First-principles data

Ba2SeH2 (I4/mmm), (100) biaxial strain, ε = +1% | PET-OMat-S+D3(BJ) (machine-learned potential) | lowest zone-centre optic mode frequency (negative when imaginary) 67.57 cm-1
PtAlSi (F-43m) | LDA | D(E) averaged from about 0.2 eV below to about 0.2 eV above EF 0.323 states/eV per atom | average vF 9.351 10⁵ m/s